PBE0-D3(BJ) gives gaseous NbCl5(OH2) a dipole moment of 2.86 D, a highest occupied molecular orbital eigenvalue, ε_HOMO of -8.58 eV, a computed H-L gap of 4.58 eV, a ZPE correction to the electronic energy of 84.3 kJ mol⁻¹, a S⦵(298 K) of 455 J/(mol K) and a wavenumber of the strongest IR-active mode in the harmonic approximation of 390 cm-1.